DFT results

| formula | case | functional | remark | result |
|---|---|---|---|---|
| 4-atom Co cluster on the bare TiC(100) surface | without surface reaction | r²SCAN+rVV10 | this method missed its lab check; rests on an intact structure that is metastable against reacting with the surface | energy of the heaped or upright form less the flat-lying form 0.96 eV |
| P on the Si site at the (110) twin boundary in MnP-type NiSi | areal solute density 2.94 atoms/nm² | LAK + Landauer transport | the same calculation in r2SCAN missed its lab check on pure metals' clean boundaries; may not be converged | specific resistance added to the clean boundary's 0.080 fΩ m²; specific resistance 1.27 fΩ m²; mean electron reflection probability 43.2 %; Landauer conductance per area 0.3403 ×10¹⁵ S/m² |
| Ca and Hf co-doped wurtzite GaN (4.17% and 4.17% of cation sites, respectively) | fully relaxed, single Ga₄₄Ca₂Hf₂N₄₈ SQS, single domain | r²SCAN+rVV10 | not checked against measurements | elastic constant C11 329 GPa; elastic constant C12 136 GPa; elastic constant C13 107 GPa; elastic constant C33 343 GPa; elastic constant C44 87 GPa |
| amorphous SiOCN with 11 at.% H (Si₄₀O₄₀N₁₈C₁₀H₁₄ model) | reaction Si-O + NH3 → Si-NH2 + H-O of one molecule with one Si-O bond, at one 1.68 Å bond picked for a low transition state, with the attacked Si bonded to 2 O, 1 N and 1 C, and the leaving O to 2 Si at an angle of 153° to the bond, at the transition state | r²SCAN+rVV10 | the glass is a bond-switching model; the highest of 2 saddles | imaginary wavenumber with the rest of the glass held still 86 cm-1; distance from the attacked Si to the leaving O 2.41 Å; distance from the attacked Si to the molecule's N 1.88 Å; distance from the molecule's N to the transferred H 1.03 Å; distance from the leaving O to the transferred H 2.38 Å |